Computed values

W2Tc2Al11 (space group P-1) / r2SCAN meta-GGA / formation energy from the elements: -0.34 eV/atom
Li6S11Zr4 (space group C2/m, No. 12) / r2SCAN meta-GGA / formation energy from the elements: -1.72 eV/atom